Simulation summary

C10H6Se2 in P-1, +2% biaxial strain in the (001) plane, other dimensions held / rVV10 / energy relative to the unstrained cell: 0.768 meV/atom / mean in-plane stress, positive in tension: 0.525 GPa
CuGdSi in P6₃/mmc, hexagonal, ε_biax = -4.5% in the (101̄0) plane, all other strains zero / MACE-MPA-0 (machine-learned potential) / energy relative to the unstrained cell: 50.26 meV/atom / mean in-plane stress, positive in tension: -10.41 GPa
CdMgO₆Zn₄ in P3, trigonal, (0001) biaxial strain, ε = +1.5% / GGA-PBEsol / energy relative to the unstrained cell: 2.973 meV/atom / mean in-plane stress, positive in tension: 2.638 GPa
AlCuTi₂ in P2₁/m, monoclinic, +2.4% axial strain in the [100] direction / PET-MAD-S 1.6 (machine-learned potential) / energy relative to the unstrained cell: 1.732 meV/atom / uniaxial stress, positive in tension: 1.552 GPa
chromium hexafluoride in R3̄, rhombohedral, (112̄0) biaxial strain, ε = +0.75% / rev-vdW-DF2 / energy relative to the unstrained cell: -0.346 meV/atom / mean in-plane stress, positive in tension: 0.192 GPa
In4Al2P3Sb2As in R3, -2.25% biaxial strain in the (10-10) plane / vdW-DF2 / energy relative to the unstrained cell: 8.280 meV/atom / mean in-plane stress, positive in tension: -2.006 GPa
In5AlP4As2 in P3m1, +3% biaxial strain in the (11-20) plane, other dimensions held / GGA-PBEsol / energy relative to the unstrained cell: 20.30 meV/atom / mean in-plane stress, positive in tension: 3.955 GPa
Ir₂O₈TiW in Cmm2, orthorhombic, (100) biaxial strain, ε = +0.5% / GGA-PBEsol / energy relative to the unstrained cell: 0.826 meV/atom / mean in-plane stress, positive in tension: 2.769 GPa
SeTe₄Zn₅ in Cm, monoclinic, +3% axial strain in the [001] direction / CHGNet 0.3.0 (machine-learned potential) / energy relative to the unstrained cell: 2.494 meV/atom / uniaxial stress, positive in tension: 0.968 GPa
C7H8N4Te in P21, -2% biaxial strain in the (010) plane / MACE-MPA-0+D3(BJ) (machine-learned potential) / energy relative to the unstrained cell: 0.781 meV/atom / mean in-plane stress, positive in tension: -0.537 GPa
antimony telluride in P3̄m1, trigonal, +3% axial strain in the [11̄00] direction / SCAN+rVV10 / energy relative to the unstrained cell: 5.142 meV/atom / uniaxial stress, positive in tension: 1.636 GPa
C₂Cl₄N₃P in Cmcm, orthorhombic, ε_biax = +1.5% in the (010) plane, all other strains zero / r2SCAN+D4 / energy relative to the unstrained cell: 0.554 meV/atom / mean in-plane stress, positive in tension: 0.285 GPa
Ga₂SeTe in Ima2, orthorhombic, (001) biaxial strain, ε = -1.5% / MACE-MPA-0 (machine-learned potential) / energy relative to the unstrained cell: 2.263 meV/atom / mean in-plane stress, positive in tension: -0.847 GPa
BaPbSn2O6 in Pmm2, -1.5% biaxial strain in the (010) plane / r²SCAN / energy relative to the unstrained cell: 7.190 meV/atom / mean in-plane stress, positive in tension: -5.192 GPa
NbRuCoPt in Pmmm, +3% biaxial strain in the (001) plane / PET-OMat-S (machine-learned potential) / energy relative to the unstrained cell: 27.74 meV/atom / mean in-plane stress, positive in tension: 9.574 GPa
CrGa in Pm3̄m, cubic, -1.6% axial strain in the [111] direction / MACE-MPA-0 (machine-learned potential) / energy relative to the unstrained cell: 2.285 meV/atom / uniaxial stress, positive in tension: -3.243 GPa
scandium(III) selenide in Fddd, orthorhombic, (001) biaxial strain, ε = -1% / r²SCAN / energy relative to the unstrained cell: 1.861 meV/atom / mean in-plane stress, positive in tension: -1.157 GPa
SrMgSi in Pnma, +2% uniaxial strain along [100] / PET-MAD-S 1.6 (machine-learned potential) / energy relative to the unstrained cell: 2.862 meV/atom / uniaxial stress, positive in tension: 1.783 GPa
Cd₆Hg₂S₇Se in P3m1, trigonal, (112̄0) biaxial strain, ε = +2% / PET-OMAD-S (machine-learned potential) / energy relative to the unstrained cell: 4.794 meV/atom / mean in-plane stress, positive in tension: 1.561 GPa
Fe₃Ta₂Zr in P4/mmm, tetragonal, (001) biaxial strain, ε = -1.2% / GGA-PBEsol / energy relative to the unstrained cell: 4.464 meV/atom / mean in-plane stress, positive in tension: -3.978 GPa
Nb3Ru in Pm-3n, +1% uniaxial strain along [111] / PET-OMAD-S (machine-learned potential) / energy relative to the unstrained cell: 0.831 meV/atom / uniaxial stress, positive in tension: 1.594 GPa
ramsdellite titanium dioxide, +2.4% axial strain along [001] at fixed cross-section / r²SCAN / energy relative to the unstrained cell: 2.244 meV/atom / uniaxial stress, positive in tension: 2.607 GPa
Cu₄Zn₅ in I4/mmm, tetragonal, (001) biaxial strain, ε = -1% / PET-MAD-S 1.6 (machine-learned potential) (remark: doubtful: it relaxed to a cell whose proportions differ from the given one's by over 8%) / energy relative to the unstrained cell: 0.698 meV/atom / mean in-plane stress, positive in tension: -0.927 GPa
Sc3O in P6322, +1.5% biaxial strain in the (0001) plane, other dimensions held / PET-OMAD-S (machine-learned potential) / energy relative to the unstrained cell: 4.703 meV/atom / mean in-plane stress, positive in tension: 2.863 GPa